DFT results

At the PW6B95-D3(BJ)//ωB97X-D3(BJ) level, the HfH3Cl···SiH3Cl product complex formed by gas-phase ligand exchange between HfH2Cl2 and SiH4 (S = 0) (remark: not checked against measurements) shows a relative enthalpy ΔH at 298 K (isolated reactants taken as zero) of 89.8 kJ mol⁻¹.
According to r2SCAN on HSE06 geometries, an Al dopant on a La site adjacent to an Y dopant on a La site in hexagonal La2O3 (P-3m1, trigonal) (charge -1, spin 1/2, about Cs symmetry, nucleus: Y with 7 O at 2.20 to 2.99 Å and 1 Al at 3.19 Å, part of the defect and with the most spin) has a Voronoi atomic spin population ρ of 0.103 electrons.
According to PBEsol (partly with r2SCAN force constants) + T-matrix, a Pt dopant on an Al site in 2H-AlN (relaxed off-site Pt configuration, -3 charge state) (remark: not checked against measurements; the defect's scattering is probably a little low; a charged defect's resonance can depend on the cell's size) has a lowest resonant phonon-scattering frequency, sharp or broad, from the scattering phase shifts of 1.8 THz.
At the HSE06 ΔSCF on r2SCAN geometries level, an O atom (neighbours Ga at 1.82 Å (which has 4 O), In at 2.11 Å (5 O), In at 2.35 Å (5 O); 2.78 Å from the defect) at interstitial H (charge -1; as H on metal; nearest metals Ga at 1.6 Å, Ga at 2.1 Å, In at 3.1 Å, Ga at 3.3 Å and Ga at 3.4 Å) in amorphous In-Ga-Zn oxide (In:Ga:Zn = 1:4:1) (remark: not checked against measurements; a learned potential made the glass; usually not the lowest form at this charge; includes a lasting rearrangement of the glass; without the cell's charged background, about 0.2 eV higher per unit of positive charge) shows a ΔEB(O 1s) with respect to the pristine-film O average of -0.53 eV.
According to DFT-r2SCAN, the H-N pair (interstitial H and interstitial N) in Ru (P63/mmc) (96-site supercell, 2.42 Å apart, sharing 3 host neighbours, H beside 6 Ru, N beside 6 Ru) has a V_rel(pair) − ΣV_rel(isolated defects) of 0.0 Å^3, a maximum host-atom displacement of 0.14 angstrom, a net Bader charge of hydrogen of -0.21 e, a closest H-Ru contact of 1.84 angstrom, a net Bader charge of nitrogen of -1.08 e and a closest N-Ru contact of 1.99 angstrom.
At the harmonic transition-state theory on optB88-vdW//rev-vdW-DF2 level, CH2CH* dissociation to C2H2* + H* at the (100) surface of rhodium (remark: the same calculation in rev-vdW-DF2 missed its lab check on barriers) shows a log10(kf/s⁻¹) at 200 °C of 12.4, a log10(kf/s⁻¹) at 300 °C of 12.6, a log10(kf/s⁻¹) at 400 °C of 12.7 and a log10 of the reverse rate constant in s⁻¹ at 300 °C, per site at unit coverages of 6.5.
According to PBE0-D3(BJ)/SMD//B3LYP-D4, the scission by HF(aq) with H3PO4(aq) of the Si–N bond in the Si(NH2)2(OH)-NH2 cluster model of SiN_x (3 more waters included explicitly, 1 mol dm⁻³ etchant with its components already associated, proceeds associatively) (remark: this method missed its lab check; ωB97M-V's Si-N barriers are far below those from measured etch rates) has a Δ‡G at 25 °C (greatest increase from the reactants or any preceding local minimum, counting those off the path) of 43.0 kJ mol⁻¹ and a log10 of the pseudo-first-order Eyring rate constant per bond in s⁻¹ at 25 °C and 1 mol/L preassociated etchant of 5.3.
According to DFT-r2SCAN, a Na dopant on an In site in bixbyite In2O3 (Ia-3, cubic) (charge 0, C2 symmetry, atom: the defect's Na, with 6 O as neighbours) has an on-site IFC along the stiffest principal axis (rest of the lattice fixed) of 8.63 eV/Å², an on-site IFC (intermediate axis, other atoms fixed) of 7.52 eV/Å² and a lowest eigenvalue of the single-atom Hessian (all other atoms frozen) of 5.02 eV/Å².
According to DD-PBE0 on HSE06 geometries, an Al dopant on a Si site adjacent to a F interstitial in 4H-SiC (4H polytype, charge -1, spin 1/2, on the hexagonal site of Si, about C1 symmetry, nucleus: Si with 4 C at 1.83 to 1.89 Å, 1.83 Å from the atom with the most spin, mean of 2 alike) (remark: this charge is never the stable one; the isotropic part lacks core polarization) has an isotropic hyperfine constant a(²⁹Si) of 26.3 MHz and an anisotropic ²⁹Si hyperfine constant b (A∥ = a + 2b) of -1.19 MHz.
According to r2SCAN molecular dynamics, one impact of a neutral 5 eV Cl atom on Mo(110) without adsorbates (normally incident, aimed 0.87 Å from a top-layer Mo atom and 0.84 Å from one 2.1 Å deep, substrate temperature 0 K, depths relative to the highest substrate atom, negative above it) (remark: one trajectory, not a mean) has a kinetic energy of the target slab 72.8 fs into the simulation of 1.77 eV, a kinetic energy of the target slab 177 fs into the simulation of 3.33 eV, a kinetic energy of the target slab 299.5 fs into the simulation of 2.32 eV, a kinetic energy of the target slab 415.9 fs into the simulation of 2.36 eV and a kinetic energy of the target slab 612.8 fs into the simulation of 2.31 eV.
At the r2SCAN on r2SCAN+rVV10 geometries level, a C atom (bonded to H, 2 C and Zr, and to W of the surface; one of 2 alike) of intact adsorbed ZrCp(NMe2)3 on uncovered (110) face of tungsten (coverage = 0.88/nm2) (remark: partly dissociated, with a bond stretched by over 18%) shows a Q_Bader of C (ground state) of -0.42 e, a final-state Bader charge of C, including the core-hole charge of -1.16 e, a gain in QTAIM electron population of the adsorbate due to the core hole (exaggerates the charge transfer) of 0.85 and a range of initial-state C 1s core-level shifts among like atoms (max − min) of 0.12 eV.
According to r2SCAN ΔSCF, an In atom (neighbours O at 2.08, 2.11, 2.16, 2.40 and 2.60 Å; H at 1.80 Å; nearest metal Zn at 3.05 Å; 1.8 Å from the defect) at interstitial H (charge -1; as H on metal; nearest metals In at 1.8 Å, Zn at 1.9 Å, Ga at 2.3 Å, In at 2.6 Å and In at 3.5 Å) in a-InGaZnO (In:Ga:Zn = 2:3:1) (remark: not checked against measurements; a learned potential made the glass; usually not the lowest form at this charge; includes a lasting rearrangement of the glass; without the cell's charged background, about 0.2 eV higher per unit of positive charge) has a ΔEB(In 3d) with respect to the pristine-film In average of 0.13 eV.
At the optB88-vdW on rev-vdW-DF2 geometries level, an ordered monolayer of the phosphonic acid C6H2F5O3P (R-PO(OH)2 → RPO3H* + ½ H2, R = pentafluorophenyl) on clean Ir(111) single-crystal surface (remark: this kind of calculation missed its lab check) shows a packing density with the lowest energy per molecule among 2.62, 3.14 and 3.93 of 3.93 molecules/nm².
At the harmonic transition-state theory on RPBE//rev-vdW-DF2 level, the reaction Pt(CH3)2(CO)2* → Pt(CH3)2(CO)* + CO* on Si-terminated PtSi(011) (axes b < a < c) precovered with 3.8 N(CH3)2 per nm² (supercell area of 1.58 nm²) (remark: may be too fast, as any rise to the separated fragments isn't counted) shows a log10 of the reactive sticking probability at 300 °C, assuming no blocking by the layer of -23.3.
According to r2SCAN+rVV10, the ligand transfer F* + AlCl(CH3)2 → Cl* + AlF(CH3)2, which hands Cl to a top Pb atom (originally bonded to 7 F) on beta-PbF2 (111) (1.35 nm² supercell) (remark: not checked against measurements; may include a rearrangement of the surface) has a reaction energy at infinite separation of both reactants and products of -0.70 eV.
At the r2SCAN+rVV10 level, NH2 adsorbed on β-Si3N4(10-10) with 4.5 NH2 and 4.5 NH per nm² (0.76 intact molecules per nm²) shows a Q_Bader(adsorbate), net of -0.03 e, a ΔE_vac on adsorption of 0.13 eV and an absolute value of the Hirshfeld magnetic moment on the adsorbate of 0.95 μB.
At the PBEsol on r2SCAN geometries level, indium in place of an tantalum atom in amorphous Ta40W35Si25 (averaged over sites) (remark: not checked against measurements; a learned potential made the glass; only 2 sites gave a value) shows a ΔE_sub, reference: bulk In, bulk Ta of 1.83 eV.
According to ωB97M-V/SMD//B3LYP-D4, the aqueous cleavage of the Si-Ge bond of SiH-Ge at a corner of a ten-atom cage cut from silicon and capped with H, as on a (111) face, with Si elsewhere (a cluster model of SiGe) by HF2⁻ (3 additional explicit H₂O, etchant at 1 mol L⁻¹, associative reaction path) (remark: this method missed its lab check) has an electronic complexation energy (reactant complex minus separated reactants) of -25.2 kJ mol⁻¹, a relative electronic energy of TS1 (Si–F bond forming, separated reactants = 0) of 0.3 kJ mol⁻¹, an electronic energy of INT1 (adduct) relative to the isolated reactants of -5.6 kJ mol⁻¹, an electronic energy of the bond-cleaved second intermediate (new substituent at the center) measured from the reactants at infinite separation of 17.7 kJ mol⁻¹, a relative electronic energy of TS3 (H transfer, separated reactants set to zero) of 29.7 kJ mol⁻¹ and a product complex (PC) electronic energy relative to infinitely separated reactants of -84.4 kJ mol⁻¹.
According to DFT-r2SCAN, an In atom (bonded to 6 O; 2.57 Å from the defect) at interstitial H (charge -1; as a hydroxyl; nearest metals In at 2.6 Å, In at 2.6 Å, Zn at 2.8 Å, In at 2.9 Å and Zn at 3.1 Å) in a-InGaZnO (In:Ga:Zn = 2:1:2) (remark: not checked against measurements; a learned potential made the glass; it may ionize in a larger cell; metals trap two of the electrons, and in HSE06 such forms are almost never as stable as charge +1; without the cell's charged background, about 0.2 eV higher per unit of positive charge; with the core hole its sign may differ) has an initial-state In 1s core-level shift (CLS) from the mean In binding energy in the defect-free film of -0.42 eV and an In 1s binding energy shift in the initial-state approximation, relative to the same atom without the defect of -0.06 eV.
According to DFT-r2SCAN, a Be dopant on a Ga site adjacent to a Sc dopant on a Ga site in wurtzite GaN (P6_3mc, hexagonal) (spin magnetic moments of 1 and 0 μB in charge states 0 and -1, respectively) (remark: one charge would lose its carrier to a band) has a generalised configuration coordinate offset ΔQ between the 0 and -1 charge states of 2.54 amu^½ Å and a maximum atomic displacement between charge states 0 and -1 of 0.40 angstrom.
According to LAK on r2SCAN geometries, an O atom (bonded to 1 Ga and 3 Zn; 3.16 Å from the defect) at an O vacancy holding one H (charge -1; as H on metal; the missing O was bonded to 2 In and 2 Zn; nearest metals Zn at 1.7 Å, Zn at 2.0 Å, In at 2.3 Å, In at 2.4 Å and Ga at 3.5 Å) in a-InGaZnO (In:Ga:Zn = 5:1:3) (remark: such values missed their lab check; a learned potential made the glass; it may ionize in a larger cell; metals trap two of the electrons, and in HSE06 such forms are almost never as stable as charge +1) has a NQCC C_Q for ¹⁷O of 3.27 MHz.
According to r2SCAN+rVV10//rev-vdW-DF2, dissociation of adsorbed C2H4 into CH2CH* and H* on Al-terminated Ni2Al3(10-11) (remark: not checked against measurements) has a ΔE_rxn (species adsorbed separately) of 0.29 eV.
According to DFT-PBEsol, the band of the O-H stretch of hydrogen-bonded OH bonded to two Al (the higher in wavenumber of 2 such; one mode per cell) at the reacting site before the step O-SiMe3* + ZnEt2 → O-ZnEt* + SiMe3Et (earlier: SiMe3(NMe2) binds at O-H and loses NMe2 as HNMe2) on hydroxylated α-Al2O3(0001) surface with 15.3 bridging OH groups per nm² (1.4 nm² surface cell) (remark: not checked against measurements; rough, from few k-points) has an infrared intensity per cell, sum of the two in-plane polarizations of 100 km/mol.
According to BEEF-vdW on rev-vdW-DF2 geometries, an ordered monolayer of the phosphonic acid C12H27O3P (R-PO(OH)2 → RPO3H* + ½ H2, R = dodecyl) on bare Ni(111) (4.81 molecules per nm², 1 per cell) (remark: not checked against measurements; uncertain by about 0.2 μB) has a m_spin(coated FM slab) − m_spin(uncoated FM slab) of 0.2 μB per molecule.